crystal	space group	case	lab value	functional	remark	result
Hf₂PtS₅Se	P3m1, trigonal	-	-	PET-MAD-S 1.6+D3(BJ) (machine-learned potential)	without LO-TO splitting	highest optical phonon frequency at Γ 338 1/cm
Sc2GaAl3	Pmm2	-	-	AM05	-	calculated electronic band gap 0.00 eV
GaAlNAs	R3m, rhombohedral	+2.4% shear strain between [0001] and [11-20]	-	DFT (LDA)	-	DOS within ~0.2 eV of E_F 0.154 states/eV per atom; Fermi velocity averaged over the Fermi surface 5.118 10⁵ m/s; E_strained − E_unstrained 1.072 meV per atom; shear component of the stress tensor 0.908 GPa
BeCd₂O₃	Imm2, orthorhombic	-1.6% biaxial strain in the (001) plane	-	MS1	-	calculated E_g (direct) 0.792 eV
BaSr₄N₂S₂	C2/m, monoclinic	-	-	DD-RSH-CAM	-	calculated electronic band gap 2.13 eV
BaSrBiF	P4/nmm	-	-	PET-MAD-S 1.6 (machine-learned potential)	-	average volume per atom 32.8 Å³/atom
ScYO₂	R3̄m, rhombohedral	on the lattice of LaYO2	-	MACE-MPA-0 (machine-learned potential)	-	lowest zone-centre optic mode frequency (negative when imaginary) -262.6 1/cm
cubic BAs	F-43m	+1% uniaxial strain along [001]	unstrained BAs (F-43m): smallest direct gap = 4.12 eV (298 K, ellipsometry)	GFN1-xTB (tight binding)	-	calculated E_g (direct) 3.416 eV
Pt3Si	Pm-3m	-	-	OFR2	-	calculated electronic band gap 0.00 eV
Cd3Mg3S2Se4	P3m1	-	-	PET-OMat-S (machine-learned potential)	-	average volume per atom 27.1 Å³/atom
InGa₂B₂As₅	R3m, rhombohedral	-	-	PET-MAD-S 1.6 (machine-learned potential)	without LO-TO splitting	highest optical phonon frequency at Γ 629 1/cm
NiRhAl₂	P3m1, trigonal	on the lattice of NiCuAl2	-	optB88-vdW	-	DOS within ~0.2 eV of E_F 0.599 states/eV per atom; Fermi velocity averaged over the Fermi surface 4.050 10⁵ m/s
Ba₂CrSbSO₅	I4mm, tetragonal	-	-	DFT-HSE06	-	calculated electronic band gap 0.83 eV
TeSnO₄	P2₁3, cubic	-	-	DFT-PBEsol	-	ΔH_f -0.93 eV atom⁻¹
LiGaSTe	Cc, monoclinic	-	-	DFT-PBEsol	doubtful	electron band mass 0.27 m₀
Li₂SiS₃	Cmc2₁, orthorhombic	at 4 GPa	-	DFT-HSE06	-	calculated E_g (direct) 4.389 eV
NbRuZn2	P4/mmm	-	-	HISS+SOC	-	DOS within ~0.2 eV of E_F 0.428 states/eV per atom; Fermi velocity averaged over the Fermi surface 6.698 10⁵ m/s
Rb2PoI6	I4/m	-	-	DFT-r2SCAN	doubtful	hole effective mass m_h* harmonically averaged over directions 1.002 m₀
YInS2	R-3m	-	-	DFT-PBEsol	-	theoretical density 4.540 g/cc; mean NN distance 2.825 Å; unit-cell edge length a 3.916 Å; lattice parameter c 22.13 Å; avg. NN distance at the Y site (6 neighbors) 2.722 Å
SrFeCoSi2	I-4m2	+1.5% biaxial strain in the (001) plane	-	HISS	-	average volume per atom 17.0 Å³/atom
LaHBrI	R3m, rhombohedral	at 1.5 GPa	-	HSE06+D3	-	average volume per atom 26.3 Å³/atom
BeZn3SeTe3	Amm2	-	-	DFT-PBEsol	-	hole effective mass m_h* harmonically averaged over directions 0.226 m₀; G_Hill 28.47 GPa; E_VRH 73.03 GPa; isotropic Poisson ratio (VRH) 0.283; aggregate compressional wave velocity V_P 4.115 km/s; isotropic aggregate V_S 2.265 km/s
TaNb₂Mo₂Rh	I4mm, tetragonal	at 16 GPa	-	DFT-r2SCAN	-	average volume per atom 15.5 Å³/atom
MgCu₂HfTe₄	I4̄2m, tetragonal	-	-	DFT-r2SCAN	-	calculated electronic band gap 1.14 eV
PdCuGa₂	P4/mmm, tetragonal	-	-	WC	-	DOS within ~0.2 eV of E_F 0.233 states/eV per atom; Fermi velocity averaged over the Fermi surface 10.80 10⁵ m/s
LaNi₂Ga₂	I4/mmm, tetragonal	-	-	optPBE-vdW	-	DOS within ~0.2 eV of E_F 0.903 states/eV per atom
Li₃PTeSe₃	Cm, monoclinic	-0.75% biaxial strain in the (100) plane	-	PET-MAD-S 1.6+D3(BJ) (machine-learned potential)	-	average volume per atom 23.4 Å³/atom
ordered Hg₀.₄Zn₀.₆S	R3m, rhombohedral	+2% uniaxial strain along [11-20], other dimensions held	-	DFT-r2SCAN	without LO-TO splitting	highest optical phonon frequency at Γ 329 1/cm
K2MgCdP2	P-4m2	-	-	DFT-PBEsol	-	elastic tensor component C33 47.99 GPa; elastic tensor component C44 15.69 GPa; isotropic Poisson ratio (VRH) 0.236; aggregate compressional wave velocity V_P 4.425 km/s; isotropic aggregate V_S 2.601 km/s; Debye temperature Θ_D from the average sound velocity 294.8 K
MgTaCo₂	P4/mmm, tetragonal	+1.6% biaxial strain in the (001) plane, other dimensions held	-	DFT (LDA)	-	DOS within ~0.2 eV of E_F 0.927 states/eV per atom; Fermi velocity averaged over the Fermi surface 2.501 10⁵ m/s; spin polarisation in the vicinity of the Fermi level 10.15 %; maximum site-projected spin moment 0.204 Bohr magnetons
SrLaIr	P3m1, trigonal	-	-	DFT-HSE06	-	DOS within ~0.2 eV of E_F 0.418 states/eV per atom; G_Hill 9.94 GPa; E_VRH 26.30 GPa; elastic tensor component C11 58.02 GPa; elastic tensor component C12 21.22 GPa; elastic tensor component C13 13.55 GPa
Ag₂InAlO₂Se₂	P1, triclinic	-	-	DFT-PBEsol	doubtful: it relaxed to a cell whose proportions differ from the given one's by over 8%	calculated electronic band gap 0.00 eV